Formula	Space group	Theory	Shear elastic modulus [GPa]	Young's modulus of elasticity [GPa]	Poisson's ratio σ	Crystal density [g/cm³]	Bulk modulus B [GPa]	Elastic anisotropy index Aᵁ	experimental value
Y4PtSe2S	P2/m	DFT-r2SCAN	41.2	105	0.27	6.47	75.2	0.66	-
fcc Pb	-	DFT-r2SCAN	10.8	29.9	0.39	11	44.3	1.8	shear modulus 5.5 GPa (fcc), Young's modulus 16 GPa, Poisson's ratio 0.44 (cast), density 11.36 g/cm³ (293 K, rolled), bulk modulus 46 GPa (fcc)
C5H5CuN6O	P2_1/c	r²SCAN+rVV10	7.2	19.6	0.37	2.11	17.8	9.2	-
Ti4AlBi2	I4/mcm	DFT-r2SCAN	51.3	128	0.25	7.40	83.2	0.04	-
La4IrGa12	Im-3m	DFT-r2SCAN	54.6	133	0.22	7.55	78.3	0.00	-
MgTi2FeIr2Al2	P-4m2	DFT-r2SCAN	84.6	216	0.28	8.86	163	1.2	-
ScPd2ZnGa2	P-3m1	DFT-r2SCAN	16.9	48.3	0.43	7.99	103	34	-
ordered Hf0.5Zr1.5Pd	P4mm	DFT-r2SCAN	52.4	139	0.33	9.29	132	0.52	-